DFT results

1. KLiIn2Br8 in I-4m2: r2SCAN+rVV10 theoretical VBM–CBM gap 3.27 eV
2. C₈H₉F₈N₄NiSb in P4/nmm: r2SCAN+rVV10 theoretical VBM–CBM gap 2.16 eV
3. Co₃MnTe₄ in P4̄3m: HSE06 theoretical VBM–CBM gap 1.21 eV
4. Ge₂Te₃ in P3̄1m: HSE06 theoretical VBM–CBM gap 0.00 eV
5. Sr₂La₃PaN₆ in C2/m: HSE06 theoretical VBM–CBM gap 1.65 eV
6. HgS (mercuric sulfide) in P4₂/mnm: HSE06 theoretical VBM–CBM gap 0.55 eV; vs expt.: HgS (hexagonal, P3121): band gap = 2.0 eV (300 K)
7. Cs₂YbCuCl₆ in Fm3̄m: HSE06 theoretical VBM–CBM gap 1.24 eV
8. C11H9N3O in P-1: r2SCAN+rVV10 theoretical VBM–CBM gap 2.70 eV